Computed values

| Compound | Symmetry | Case | Theory | Theoretical energy gap [eV] |
|---|---|---|---|---|
| CrMoNb6(100) surface | I4/mmm, no. 139 | 6.8-Å-thick slab | HSE06 hybrid DFT | 0.00 |
| SSb4Sc4Se3 | I4mm, no. 107 | - | r²SCAN-L | 0.00 |
| Ti4NiAl7 | Immm | (001) surface, 18.0 Å film | r²SCAN-L | 0.00 |
| Ca6FNSiSn | F-43m, no. 216 | - | HSE06 hybrid DFT | 0.67 |
| NbPd2 | - | (010) film, about 10 Å thick, with Pt for the outermost Pd | HSE06 hybrid DFT | 0.00 |
| BaO3(010) surface | Aea2, no. 41 | 10.7-Å-thick slab | HSEsol+SOC | 4.26 |
| half-Heusler PtSbTm | - | - | HSE06 hybrid DFT | 0.00 |
| Fe8S4TeSe3 | I4mm | - | r²SCAN+D3(BJ) | 0.00 |
| CdSeTeZn | Cc, no. 9 | - | HISS | 2.05 |
| Se3Sn2Sr | - | (010) film, slab thickness of about 11 Å, indexed in the ordered cell, Se atoms nearest the surface replaced with Te | HSE12 | 1.25 |
| AlCuNi2(100) surface | I4/mmm, no. 139 | 7.4-Å-thick slab | GGA-PBEsol | 0.00 |
| AsBi2S(11-20) surface | R-3m, no. 166 | 6.0-Å-thick slab | r2SCAN meta-GGA | 0.00 |